Q: What does r2SCAN meta-GGA give for Ti₂FeZn₂ in I4/mmm, tetragonal?
A: The net magnetization is 0.00 μB/atom.

Task: estimate the r2SCAN meta-GGA result for Sr₃PdO₄ in Pmm2, orthorhombic.
Answer: net magnetization 0.00 μB/atom